DFT-r2SCAN gives hexagonal Ba-Cu-Zn compound BaCu2Zn3 [P6/mmm, #191] a width of the photon-energy interval showing hyperbolic behaviour of 0.00 eV, a CIELAB chroma of 2, a lightness in CIE L*a*b* colour space of 84, an a* (redness/greenness) of 0.00, a yellowness (b*) of 2 and a lowest plasma energy E_p over electric-field directions of 4.77 eV.